First-principles data

* cesium monoxide [R-3m], (11-20)-oriented surface, 6.4 Å thin film: GGA-PBE surface energy γ 0.16 J/m²
* RuCoNi [P2_1/m], (100)-oriented surface, 8.7 Å thin film: r2SCAN+rVV10 (remark: doubtful: it includes the strain energy of another functional's geometry) surface energy γ 2.98 J/m²
* SbTe [P-3m1], (10-10)-oriented surface, 5.0 Å thin film: GGA-PBEsol surface energy γ 0.35 J/m²
* AgCu [P3m1], (11-20)-oriented surface, 6.9 Å thin film: EAM (force field) surface energy γ 1.09 J/m²
* Ti4NbRu5 [P4/m], (101) surface, 5.6 Å film: DFT-LDA (remark: doubtful: it includes the strain energy of another functional's geometry) surface energy γ 3.31 J/m²
* C49 titanium disilicide, (001)-oriented surface, 8.8 Å thin film: PET-OMAD-S (machine-learned potential) surface energy γ 1.85 J/m²
* Al5PAs3Sb [R3m], (11-20) surface, 4.0 Å film: PBE+D3(BJ) (remark: doubtful: it includes the strain energy of another functional's geometry) surface energy γ 0.74 J/m²
* IrPt3 [P4/mmm], (110)-oriented surface, 7.9 Å thin film: optB88-vdW (remark: doubtful: it includes the strain energy of another functional's geometry) surface energy γ 2.30 J/m²